Within TASK, cubic perovskite AgZnF3 is found to have a theoretical smallest direct gap of 4.132 eV.
Within HSE06, CaMg5Bi4 (P-3m1) is found to have a theoretical smallest direct gap of 0.637 eV.
As measured, BaSnP2O8 (C2/m) has an optical gap of 3.65 eV (UV absorption edge, UV-Vis absorption). BaSnP2O8 (C2/m) was studied in mBJ, where its theoretical smallest direct gap equals 6.199 eV.
Within r²SCAN+SOC, Cu2ZnHfSe4 (I-42m) is found to have a theoretical smallest direct gap of 1.165 eV.